[LAK on r²SCAN geometries] amorphous In-Ga-Zn oxide (In:Ga:Zn = 2:1:3), O atom (bonded to 1 In, 1 Ga and 2 Zn; 3.02 Å from the defect) at an O vacancy holding two H (charge +2; as one H on metal and a hydroxyl; the missing O was bonded to 1 In and 3 Zn; nearest metals Zn at 1.7 Å, Zn at 2.2 Å, Zn at 2.2 Å, In at 2.5 Å and Zn at 3.0 Å) (remark: such values missed their lab check; a learned potential made the glass): oxygen-17 quadrupolar coupling C_Q = 3.83 MHz
[LAK with a full core hole on r²SCAN geometries] amorphous In-Ga-Zn oxide (In:Ga:Zn = 3:1:2), O atom (neighbours Ga at 1.87 Å (which has 4 O), In at 2.17 Å (5 O), In at 2.17 Å (5 O); 2.91 Å from the defect) at an O vacancy (charge +2; the missing O was bonded to 1 In, 1 Ga and 2 Zn; nearest metals Zn at 2.3 Å, In at 2.7 Å, Zn at 2.7 Å, Ga at 2.9 Å and Ga at 3.3 Å), 1 eV broadening, energy scale calibrated to ZnO's measured peak (remark: not checked against measurements; a learned potential made the glass): O K-edge absorption cross section at the 1st of 2 peaks = 1.00 Mb, oxygen K-edge photoabsorption cross section at peak 2 of 2 = 0.87 Mb
[binary-encounter-Bethe (BEB) theory on Hartree-Fock orbitals with an ωB97M-V threshold] gaseous FeBr2, name: iron dibromide (remark: not checked against measurements; Hartree-Fock's electronic state may differ from DFT's): electron-impact TICS at 100 eV = 10.4 Å², electron-impact TICS at 200 eV = 8.07 Å², electron-impact TICS at 500 eV = 4.75 Å², electron-impact TICS at 1000 eV = 2.90 Å²
[r²SCAN + transition-state theory with r²SCAN vibrations] Al vacancy on Al-terminated D023 Al3Zr(001), ideal cut, lowest-energy termination (remark: this method missed its lab check on pure metals' adatoms; this ideal face wouldn't be stable in equilibrium): decimal logarithm of the defect diffusivity in cm²/s at 300 °C = -6.0, decimal logarithm of the thickness-weighted surface mass diffusivity δD in cm³/s at 100 °C in the stoichiometric crystal = -20.1, decimal logarithm of the thickness-weighted surface mass diffusivity δD in cm³/s at 300 °C in the stoichiometric crystal = -16.7, decimal logarithm of the thickness-weighted surface mass diffusivity δD in cm³/s at 400 °C in the stoichiometric crystal = -15.8
[scalar-relativistic r²SCAN] pair of neutral Br and Tc atoms in vacuum, lowest electronic state found, spin-unrestricted: net number of unpaired spins at a separation of 2.2 Å = 4
[r2SCAN meta-GGA] a-Ga₂O₃, H atom (of a hydroxyl; nearest O at 0.975 and 1.74 Å; its O has Ga at 1.87 Å (which has 4 O), Ga at 1.89 Å (4 O)) at an O vacancy holding two H (charge +2; as one H on metal and a hydroxyl; the missing O was bonded to 3 Ga; nearest metals Ga at 1.8 Å, Ga at 1.9 Å, Ga at 2.4 Å, Ga at 3.1 Å and Ga at 3.5 Å) (remark: such values missed their lab check, which had only other elements; a learned potential made the glass): ²H NMR quadrupolar coupling parameter C_Q = 0.248 MHz, electric field gradient asymmetry parameter = 0.09
[RPBE//rev-vdW-DF2] reaction Ta((CH3)3CNH)N* → Ta((CH3)3CN)N* + H* on N-terminated ε-TaN(10-11) (remark: the barrier may be too low, as DFT didn't follow the whole path): E_a from the adsorbed reactant = 0.44 eV
[rev-vdW-DF2] SiN(C(CH₃)(NCH₃))(CH₃) fragment on Co–Si-terminated CoSi (100) (remark: this method missed its lab check): E_form using CH₄, NH₃, SiH₄ and H₂ gases as references = 2.58 eV
[RPBE//rev-vdW-DF2] SiH₃Cl* dissociation to SiH₂Cl* and H* on Mo/Si-terminated t-MoSi₂(110) (remark: not checked against measurements): reaction energy at infinite separation of the adsorbed species = 0.02 eV
[r²SCAN+rVV10] Cl-terminated Si₀.₅Ge₀.₅(100)-(2×1) (one Cl per dimer atom) after adsorption of 13.1 O atoms/nm², reaction O(g) → O(surface), 1.23 nm² cell (remark: this method missed its lab check on metals; a rebuilt layer, which a real surface needn't reach; one random arrangement of the alloy): cumulative average reaction energy up to this coverage, starting from zero = -6.70 eV
[ωB97M-V/C-PCM//B3LYP-D4] Si(NH₂)₃(OSiH₃) + H₂O → Si(OH)(NH₂)₃ + SiH₃(OH) (in water), undissociated molecules at 1 mol/L in pure water, no explicit solvent (remark: checked against only a few measurements): Gibbs free energy of reaction at 25 °C = 7.3 kJ/mol
[rev-vdW-DF2] CH2CNH adsorbed on Ni-terminated δ-Ni2Si(100) (axes b < a < c) (remark: this method missed its lab check on binding energies): harmonic-oscillator adsorption free energy at 10 Pa, 200 °C = -0.67 eV, harmonic-oscillator adsorption free energy at 10 Pa, 300 °C = -0.39 eV, harmonic-oscillator adsorption free energy at 10 Pa, 400 °C = -0.12 eV
[ωB97M-V//ωB97X-D3(BJ)] gaseous ZrCl3Br, name: bromotrichlorozirconium: contribution of zirconium 4d atomic orbitals to the molecular orbital holding the excess electron in the relaxed anion = 70 %, contribution of chlorine 3p atomic orbitals to the molecular orbital holding the excess electron in the relaxed anion = 11 %, contribution of zirconium 5s atomic orbitals to the molecular orbital holding the excess electron in the relaxed anion = 6 %, contribution of bromine 4p atomic orbitals to the molecular orbital holding the excess electron in the relaxed anion = 4 %, portion of the geometry-optimised anion's extra-electron orbital falling outside the shells occupied in the free atoms = 8 %, excess-electron orbital RMS radius (optimised anion) = 1.6 Å
[DFT (PBEsol)] In-doped rutile TiO₂ with 2 In replacing Ti and 2 interstitial H per 8 formula units, lowest arrangement found, stress-free, space group Ima2, the ideal rutile cell's axes a ≤ b (remark: the same calculation in PBEsol on the r2SCAN+rVV10 structure missed its lab check): ion-clamped dielectric constant in the a direction = 5.88, b-axis optical permittivity = 5.88, high-frequency dielectric constant along c = 6.42
[r²SCAN-D4/SMD//B3LYP-D4] cleavage of the Si-N bond in Si(NHSiH₃)(OH)₂-NHSiH₃ (a Si3N4 model cluster) by aqueous F⁻, 3 further explicit waters, etchant at 1 mol/L, associative path (remark: this method missed its lab check): reactant-complex free energy at 25 °C, referenced to the free reactants = 11.6 kJ/mol, G_rel of the 1st TS (forming Si–F bond, 25 °C, zero at separated reactants) = 42.1 kJ/mol, ΔG for forming the first intermediate, an adduct, from the separate reactants at 25 °C = 25.3 kJ/mol, G(INT2, adduct) − G(separated reactants) at 25 °C = 46.9 kJ/mol, free energy of the third transition state (Si-N bond breaking with hydrogen transfer) with respect to the isolated reactants at 25 °C = 50.5 kJ/mol, Gibbs free energy of the product complex relative to the separated reactants at 25 °C = -6.1 kJ/mol
[r2SCAN meta-GGA] hydrogen impurity at the CSL Σ5 (310)[001] symmetric tilt boundary in fcc iridium, substituting for Ir 1.1 Å from the boundary plane, one solute atom per 0.94 nm² (remark: this method missed its lab check; the solute relaxes over 1 Å off that site): solute segregation energy, referenced to an interstitial site in bulk Ir (negative values favour segregation) = 0.21 eV